Compound, System, Method, Remark, Quadrupole coupling constant e²qQ/h of ⁹⁵Mo [MHz]
alpha-alumina, "Mo_Al, charge 0, spin 3/2, about C3 symmetry, nucleus: Mo with 6 O at 2.03 to 2.08 Å, part of the defect and with the most spin", r²SCAN on HSE06 geometries, not checked against measurements, -0.66
w-aluminum nitride, "Mo_Al, charge +2, spin 1/2, about Cs symmetry, nucleus: Mo with 4 N at 1.88 to 1.95 Å, part of the defect and with the most spin", DD-PBE0 on HSE06 geometries, not checked against measurements, -6.13